DFT results

HSE06 predicts that N-site As paired with Ga-site Li (AsN–LiGa) in wurtzite gallium nitride (q = +1, S = 1/2, approximately C1 symmetry) (remark: a lower, rearranged state exists) has a total arsenic spin population of 0.41 electrons, a total gallium spin population of 0.14 electrons, a total lithium spin population of 0.01 electrons and a total nitrogen spin population of 0.45 electrons.
r2SCAN on HSE06 geometries gives Ga-site Mg paired with a H interstitial (Mg_Ga–Hᵢ) in zinc-blende gallium arsenide (F-43m) (spin-1/2 center with charge -1, near-Cs symmetry) (remark: this charge is never the stable one; not fully relaxed) a total arsenic spin population of 0.36 electrons, a total gallium spin population of 0.38 electrons, a total hydrogen spin population of 0.23 electrons and a total magnesium spin population of 0.03 electrons.